Simulation summary

We ran r²SCAN+rVV10 on wurtzite GaN and found that its volumetric mass density is 6.15 g/cm3, its decomposition energy ΔE_d (compound minus competing phases) is -690 meV/atom and its cohesive energy (E_coh) is 4.63 eV per atom. As measured, it has a density of 6.1 g/cm³ (hexagonal, 293 K) and a cohesive energy of 4.56 eV per atom.

We ran r²SCAN on the barium bismuth tin oxide Ba3BiSnO4 (space group P4/nmm) and found that its net spin moment is 0.00 μB per atom.

We ran r²SCAN+rVV10 on ZnSi2Bi2 (space group P3) and found that its ΔE_f is 0.08 eV per atom.

When the (311) surface plane of Hf2MnIr intermetallic (space group Fm-3m) (spin-paired calculation) is calculated with r²SCAN, the specific surface energy is 2.71 J m⁻².

When Fe2Ga2Ge3 (space group P4/nmm) is calculated with r²SCAN, the maximum local moment m_max is 2.28 μB, the magnetization is 0.00 T, the magnitude of the spin polarization at the Fermi level is 0.00 % and the magnetic energy difference ΔE = E_other − E_FM (lowest-energy other order) is -158 meV per magnetic atom.

When Fe2Co3Sb (space group P-3m1) is calculated with r²SCAN, the net spin moment is 1.90 μB per atom.

When the bismuth tin telluride BiSnTe3 (space group R-3) is calculated with r²SCAN+rVV10, the modulus of rigidity is 13 GPa and the Young's modulus is 34 GPa.

When the lanthanum oxide LaO2 (space group C2/m) is calculated with the learned potential PET-MAD, at its own relaxed structure and not DFT's, the volume after relaxation with a machine learning potential is 14.94 Å³/atom, the MLFF-predicted E_form after MLFF relaxation is -3.113 eV per atom and the ML-potential decomposition energy (negative if stable, all structures relaxed with the same potential) is 52 meV/atom.

We ran r²SCAN on the (131) surface plane of Li3YMn2Zr2N6 (space group Cm) (remark: may be polar) and found that its specific surface energy is 1.07 J m⁻².

When the (001) surface plane of Fe5B2S (space group I4/mcm) is calculated with r²SCAN, the electron work function is 4.56 eV.

We ran r²SCAN on the gallium aluminum oxide Ga3AlO6 (space group Cm) and found that its volumetric mass density is 5.42 g/cm3, its decomposition energy ΔE_d (compound minus competing phases) is 5 meV/atom and its cohesive energy (E_coh) is 5.30 eV per atom.

When Ru2FeAl (space group P4/mmm) is calculated with r²SCAN, the ΔE_f is -0.35 eV per atom.

When the manganese iron fluoride MnFe2F8 (space group Cmmm) is calculated with HSE06, the net spin moment is 0.00 μB per atom.

We ran spin-polarised G0W0@r²SCAN on double perovskite La2FeIrO6 (start: r²SCAN) and found that its E(lowest empty d) − E_CBM (G0W0, r2SCAN starting point) is 0.00 eV.

When TiRuTeO7 (space group P-1) is calculated with r²SCAN+rVV10, the maximum local moment m_max is 0.96 μB and the magnetization is 0.00 T.

We ran r²SCAN+U on the manganese indium fluoride Mn3In3F11 (space group P1) and found that its modulus of rigidity is 19 GPa and its Young's modulus is 50 GPa.

We ran r²SCAN on GeNb2O5 (space group P-1) (spin-paired calculation) and found that its volumetric mass density is 4.61 g/cm3 and its cohesive energy (E_coh) is 6.29 eV per atom.

We ran r²SCAN on the sodium barium strontium silicide Na2Ba5Sr10Si32 (space group P1) and found that its volumetric mass density is 3.18 g/cm3, its decomposition energy ΔE_d (compound minus competing phases) is 31 meV/atom and its cohesive energy (E_coh) is 4.04 eV per atom.

We ran r²SCAN on the (10-11) surface of AgGaAl2 (space group R-3m) and found that its specific surface energy is 0.72 J m⁻².

When the lithium strontium chromium selenide Li2SrCr2Se5 (space group P2/c) is calculated with r²SCAN (remark: the magnetic order is undecided), the net spin moment is 0.60 μB per atom.

We ran DFT (HSE06) on the magnesium nickel oxide MgNi2O4 (space group I41/amd) and found that its energy gap E_g of the HSE06 starting point for one-shot GW is 1.80 eV.

We ran r²SCAN+rVV10 on the copper tantalum fluoride CuTaF8 (space group C2/m) and found that its volumetric mass density is 5.43 g/cm3, its decomposition energy ΔE_d (compound minus competing phases) is 129 meV/atom and its cohesive energy (E_coh) is 4.60 eV per atom.

We ran r²SCANh on the strontium yttrium titanium oxide Sr3YTiO6 (space group R-3c) and found that its calculated band gap is 1.79 eV.

When the magnesium tungsten oxide MgW9O24 (space group R3) is calculated with r²SCAN+U, the K_0 is 55 GPa.